gold (100) surface, bare before adsorption, with 11.9 × 10¹⁴ I atoms/cm² adsorbed, removal of one surface atom as AuI(g), 1.34 nm² cell | RPBE//r2SCAN+rVV10 (remark: not checked against measurements; a lower structure may exist; a rebuilt layer, which a real surface needn't reach; an upper bound) | removal energy at the easiest site found, with any ligands taken from the surface: 1.26 eV
F- and NH-bearing amorphous Si3N4, restructured, with 1.7 HF/nm² adsorbed, removal of one surface atom as SiF4(g), 1.16 nm² cell | r2SCAN+rVV10 (remark: not checked against measurements; a rebuilt layer, which a real surface needn't reach; an upper bound; one patch of a glass that a learned potential made) | removal energy at the easiest site found, with any ligands taken from the surface: 6.36 eV
rhodium (111) surface, bare before adsorption, with 8.0 × 10¹⁴ N atoms/cm² adsorbed, removal of one surface atom as Rh(g), 0.75 nm² cell | RPBE//r2SCAN+rVV10 (remark: not checked against measurements; an upper bound; r2SCAN+rVV10's magnetism here may be an artefact) | removal energy at the easiest site found, with any ligands taken from the surface: 5.89 eV
TiO2(110) (rutile, initially clean) + 7.8 HBr(ads) per nm², removal of one surface atom as H2O(g), 1.15 nm² cell | HSE06//r2SCAN+rVV10 (remark: not checked against measurements; a rebuilt layer, which a real surface needn't reach; an upper bound; sensitive to the slab's thickness) | removal energy at the easiest site found, with any ligands taken from the surface: 0.50 eV
4H-SiC(000-1), with one H on each top C atom, after replacing 12.2 H per nm² by I, removal of one surface atom as CI4(g), 0.98 nm² cell | r2SCAN+rVV10 (remark: not checked against measurements; a rebuilt layer, which a real surface needn't reach; an upper bound; on the hexagonally stacked one of this polytype's two terraces) | removal energy at the easiest site found, with any ligands taken from the surface: 6.62 eV
clean adatom/rest-atom reconstructed Si(111)-(2×2) after uptake of 3.9 HBr/nm², removal of one surface atom as SiHBr(g), 1.53 nm² cell | RPBE//r2SCAN+rVV10 (remark: not checked against measurements; a rebuilt layer, which a real surface needn't reach; an upper bound) | removal energy at the easiest site found, with any ligands taken from the surface: 3.39 eV